First-principles data

## Cs2NaCeF6 [Fm-3m]
r2SCAN+U results
shear elastic modulus: 18 GPa
elastic modulus (E): 47 GPa

## Cu3PSe2S2 [No. 113]
DFT-r2SCAN results
shear elastic modulus: 33 GPa
elastic modulus (E): 86 GPa

## Sn5Al3Ir8Ta8Li3 [No. 25]
DFT-r2SCAN results
shear elastic modulus: 93 GPa
elastic modulus (E): 240 GPa

## Pt2TlS3 [No. 164]
r2SCAN+rVV10 results
shear elastic modulus: 25 GPa
elastic modulus (E): 63 GPa

## OsTh2La2Na [No. 164]
DFT-PBEsol results
shear elastic modulus: 13 GPa
elastic modulus (E): 34 GPa

## SrTlBr2Cl [No. 63]
r2SCAN+rVV10 results
shear elastic modulus: 9 GPa
elastic modulus (E): 25 GPa

## MoYO3 [No. 62]
r2SCAN+U+rVV10 results
shear elastic modulus: 73 GPa
elastic modulus (E): 194 GPa

## Bi2W2V3 [No. 139]
DFT-r2SCAN results
shear elastic modulus: 36 GPa
elastic modulus (E): 92 GPa

## Sr2Pt [Fm-3m]
r2SCAN+rVV10 results
shear elastic modulus: 15 GPa
elastic modulus (E): 40 GPa

## CsLiMg3B8F32 [No. 2]
DFT-r2SCAN results
shear elastic modulus: 6 GPa
elastic modulus (E): 14 GPa

## CuGd15Si8O40 [No. 1]
DFT-r2SCAN results
shear elastic modulus: 55 GPa
elastic modulus (E): 145 GPa

## La4Co3Si3 [Amm2]
DFT-r2SCAN results
shear elastic modulus: 28 GPa
elastic modulus (E): 70 GPa

## TaTi2N3 [No. 194]
DFT-r2SCAN results
shear elastic modulus: 212 GPa
elastic modulus (E): 520 GPa

## Rh16Sr5O32 [No. 8]
DFT-r2SCAN results
shear elastic modulus: 38 GPa
elastic modulus (E): 97 GPa

## Pb2SrLi6O6 [No. 148]
DFT-r2SCAN results
shear elastic modulus: 40 GPa
elastic modulus (E): 100 GPa

## W5B2C3 [No. 187]
DFT-r2SCAN results
shear elastic modulus: 207 GPa
elastic modulus (E): 520 GPa

## B5CN4 [No. 51]
DFT-PBEsol results
shear elastic modulus: 360 GPa
elastic modulus (E): 813 GPa

## MgAs2O4 [No. 135]
DFT-r2SCAN results
shear elastic modulus: 31 GPa
elastic modulus (E): 81 GPa

## Y4Rh3Pt9 [Pm-3m]
DFT-r2SCAN results
shear elastic modulus: 80 GPa
elastic modulus (E): 208 GPa

## Al3GaCo2Mn2 [No. 12]
DFT-r2SCAN results
shear elastic modulus: 82 GPa
elastic modulus (E): 203 GPa

## MnP-type PdGe
DFT-r2SCAN results
shear elastic modulus: 53 GPa
elastic modulus (E): 141 GPa

## Al2Y2C3 [No. 12]
DFT-r2SCAN results
shear elastic modulus: 80 GPa
elastic modulus (E): 195 GPa

## Sc3B4Br [No. 187]
DFT-r2SCAN results
shear elastic modulus: 124 GPa
elastic modulus (E): 284 GPa

## TaSc4C4 [No. 12]
DFT-r2SCAN results
shear elastic modulus: 112 GPa
elastic modulus (E): 269 GPa

## NiYF5 [No. 15]
r2SCAN+U results
shear elastic modulus: 39 GPa
elastic modulus (E): 104 GPa

## NaGeP [P63mc]
r2SCAN+rVV10 results
shear elastic modulus: 32 GPa
elastic modulus (E): 78 GPa

## TlSbO3 [No. 227]
r2SCAN+rVV10 results
shear elastic modulus: 77 GPa
elastic modulus (E): 194 GPa

## DySe2 [No. 129]
DFT-r2SCAN results
shear elastic modulus: 40 GPa
elastic modulus (E): 104 GPa

## Ta3Sn3Al4S20 [No. 1]
DFT-r2SCAN results
shear elastic modulus: 12 GPa
elastic modulus (E): 30 GPa

## PdW2Ta [No. 129]
DFT-r2SCAN results
shear elastic modulus: 118 GPa
elastic modulus (E): 307 GPa

## YZr2N3 [P-3m1]
DFT-r2SCAN results
shear elastic modulus: 158 GPa
elastic modulus (E): 385 GPa

## SnZr9Te17 [No. 156]
DFT-r2SCAN results
shear elastic modulus: 15 GPa
elastic modulus (E): 36 GPa